First-principles data

formula; symmetry; system; functional; remark; result; expt.
LiClO₄; Pnma; -; DFT-r2SCAN; -; "density 2.50 g/cm³; energy above competing phases 63 meV/atom; cohesive energy 3.02 eV/atom"; density 2.43 g/cm³ (given as specific gravity)
Ba₃V₄Ag₃; Cmcm; -; DFT-r2SCAN; -; "density 5.69 g/cm³; energy above competing phases 224 meV/atom; cohesive energy 3.28 eV/atom; states at Fermi level 0.70 per eV per atom"; -
In₂Sn₂O₅; P2₁/c; -; r²SCAN+rVV10; -; "density 6.68 g/cm³; energy above competing phases 53 meV/atom; cohesive energy 4.60 eV/atom; states at Fermi level 0.02 per eV per atom"; -
Mg6SbAs3; Ia-3; -; r²SCANh; -; volume 24.9 Å³ per atom; -
CuNiMoO₅; C2/c; -; DFT-r2SCAN; -; net moment 0.00 μB per atom; -
ReMn2GeC; P4/mmm; (001) surface; DFT-r2SCAN; perhaps lowered by a distortion; surface energy 1.65 J/m²; -
Co8(AsPO7)(P2O7)3; P1; -; r²SCAN+U; -; "density 4.16 g/cm³; energy above competing phases 7 meV/atom"; -
CuCoInO₄; P-1; -; r²SCAN+U; -; "largest atomic moment 2.43 μB; magnetisation 0.00 T; lead of parallel spins over the best other order -31 meV per magnetic atom"; -
Ba₃Sc₄O₉; P-31c; -; DFT-HSE06; -; "calculated least direct gap 4.93 eV; density 5.33 g/cm³; energy above competing phases 31 meV/atom"; -
Mg₂TeSe; P-4m2; light: 405, lifetime: 1, gap: HSE06, bands: semilocal; AMSET (on r²SCAN's bands); -; "mobility of electrons in the cell 154.5 cm²/(V s); mobility of holes in the cell 27.0 cm²/(V s)"; -
V₃C₂; Cmcm; -; DFT-r2SCAN; -; "shear modulus 173 GPa; Young's modulus 433 GPa"; -
Rh₄O₃; I4₁/amd; -; DFT-r2SCAN; -; calculated band gap 0.00 eV; -
Mn₂GaGe; P4/mmm; (1 1 0) surface plane; DFT-r2SCAN; -; surface energy 1.07 J/m²; -
Lu2ZrO5; P21/c; -; DFT-r2SCAN; -; "energy above competing phases 26 meV/atom; cohesive energy 7.37 eV/atom"; -
ScPtAs; Pnma; -; r²SCAN+rVV10; -; "density 10.33 g/cm³; energy above competing phases 79 meV/atom; cohesive energy 5.66 eV/atom; states at Fermi level 0.03 per eV per atom"; -
VCr₂CoAs₃; C2/m; -; r²SCAN+rVV10; -; energy of formation -0.33 eV per atom; -